Simulation summary

orthorhombic ordered Ga₀.₅Al₀.₅N [Pna2₁, #33] by r2SCAN -> electron effective mass 0.28 electron masses
orthorhombic tin monosulfide [Pnma, #62] by r2SCAN -> electron effective mass 0.23 electron masses; vs lab value: electron mass = 0.45 m_e (density-of-states, approximate)
KSn2Ta3O10 [P4/mmm] by r2SCAN -> electron effective mass 0.59 electron masses
trigonal Cd₂MgP₂ [P3̄m1, #164] by r2SCAN -> electron effective mass 0.23 electron masses
trigonal Cd₃LaTlSe₅ [P3m1, #156] by r2SCAN+rVV10 -> electron effective mass 0.21 electron masses
orthorhombic Pt₃Rb₂Te₄ [Fmmm, #69] by r2SCAN+rVV10 -> electron effective mass 0.50 electron masses
trigonal Bi₂SrO₆ [P3̄1m, #162] by r2SCAN -> electron effective mass 0.43 electron masses
orthorhombic Au₂SrGeS₄ [I222, #23] by PBE -> electron effective mass 0.38 electron masses